Calculated properties

formula; symmetry; system; theory; remark; result
ScZrRu2; Fm-3m; neutral Zr monovacancy, 32-atom simulation cell, with respect to the elemental phases; OFR2; doubtful: it includes the strain energy of another functional's geometry; energy of formation 5.86 eV
Hf4AuZnC2; P-6m2; O substitutional on C, 1 in every 8 substituted; r²SCAN; doubtful; substitution energy -3.12 eV
Rb2TcCl2Br4(101) surface; I4/mmm; 11.7 Å thin film; GGA-PBEsol; -; E_vac − EF 5.11 eV
Nb4AlSiC2(11-20) surface; P-6m2; 4.7 Å thin film; HISS; -; calculated bandgap energy 0.00 eV
HgAlGaTe2Se2; P1; -; PET-OMAD-S (machine-learned potential); -; "Voigt–Reuss–Hill shear modulus 17.50 GPa; aggregate Young's modulus Y (VRH) 44.24 GPa; highest Γ-point phonon frequency of the simulation cell 353.4 1/cm; enthalpy of mixing ΔH_mix from the P1 end members HgGa2Te2Se2 and HgAl2Te2Se2 3.970 meV per atom; Voigt-Reuss-Hill Poisson ratio ν_VRH 0.264; speed of sound (longitudinal, polycrystalline) 3.036 km s⁻¹"
K2CuO2(110) surface; I4/mmm; 10.9 Å thin film; GGA-PBEsol; -; "density of states N(E) averaged over approximately EF ± 0.2 eV 0.848 states/eV per atom; spin polarization near the Fermi level -99.84 %; largest on-site spin moment 0.408 Bohr magnetons"
BaIn2Ir4Sn4; I-42m; As substitutional on Sn, 1 in every 12 substituted; MS1; doubtful: it includes the strain energy of another functional's geometry; substitution energy 0.03 eV
TiTeSe4O12; P-1; -; mBEEF; doubtful; harmonic mean of the directional hole effective masses 1.463 m_e
TaNb3AsP3; Cm; Ge substitutional on P (site 5 of 6), 1 in every 12 substituted; r²SCAN; -; substitution energy 1.88 eV
In2GaAl3As6; P31m; neutral interstitial H, 36-atom simulation cell, with respect to the elemental phases; optB88-vdW; doubtful: it includes the strain energy of another functional's geometry; energy of formation 1.91 eV
Mg3Lu2ScN3O3; C2/m; -; HISS; -; "speed of sound (longitudinal, polycrystalline) 7.429 km s⁻¹; speed of sound (shear waves, polycrystal) 4.587 km s⁻¹; θD from the mean sound velocity 669.9 K"
Zr3Mn2Zn(110) surface; P4/mmm; 4.5 Å thin film; SevenNet-l3i5 (machine-learned potential); -; surface energy γ 1.29 J m⁻²
YSc3In2N6; P2/m; neutral N vacancy (next to 4 In and 2 Sc), 24-atom cell, from the pure elements; r²SCAN; -; energy of formation 2.25 eV
Ca2LaYAg2Te6; C2/m; -; GGA-PBEsol; -; "speed of sound (longitudinal, polycrystalline) 3.291 km s⁻¹; speed of sound (shear waves, polycrystal) 1.776 km s⁻¹; θD from the mean sound velocity 191.4 K"
IrNi3Si4; R3; neutral Si monovacancy (next to 2 Ir, 5 Ni and 6 Si), periodic cell with 32 atoms; r²SCAN; -; "average outward breathing displacement of the defect's nearest neighbours -0.019 Å; displacement d_max of the most displaced host atom 0.166 Å"
Ba3CaSn2Sb4; C2; -; LDA; -; density of states N(E) averaged over approximately EF ± 0.4 eV 0.437 states/eV per atom
V2W6Sn; Immm; -; r²SCAN; -; average distance between W and its 2 nearest neighbours 2.631 Å
IrCo3Ni2(11-20) surface; P3m1; 5.1 Å thin film; HSE; doubtful: it includes the strain energy of another functional's geometry; surface energy γ 2.01 J m⁻²
SrGaSi; P-6m2; Al substitutional on Ga, 1 in every 8 substituted; GGA-PBEsol; -; density of states N(E) averaged over approximately EF ± 0.4 eV 0.369 states/eV per atom
Sn2HfSiO6; R3; neutral Sn self-interstitial, periodic cell with 40 atoms; rVV10; -; displacement d_max of the most displaced host atom 0.262 Å
AuCu5; -; (10-10) film, about 12 Å thick ({11-20} on the underlying hexagonal axes), with Ni for the outermost Cu; HSE; -; magnetic moment 0.22 μ_B/atom
orthorhombic lanthanum yttriate; Pnma; Pb substitutional on Y, 1 in every 8 substituted; GGA-PBEsol; doubtful; "net spin magnetisation per cell 0.407 Bohr magnetons; largest on-site spin moment 0.079 Bohr magnetons"
Sr2Rh4BiSb3; C222; Sn substitutional on Sb (5-fold site), 1 in every 9 substituted; SG4; -; density of states N(E) averaged over approximately EF ± 0.4 eV 0.659 states/eV per atom
Sn2PtS6; C2/m; sheet, 2 layers; rev-vdW-DF2; -; E_vac − E_CBM 5.00 eV